Computed values

Task: estimate the r2SCAN (on a learned potential's structures, which DFT didn't relax again where its forces were small, with any size correction from that potential's own relaxations) result for Zr$_{2}$Cu$_{2}$GeSi [I4mm] (ion: Cu, by: vacancy, directions: 1).
Answer: migration barrier for Cu by vacancies along the easiest path 1.15 eV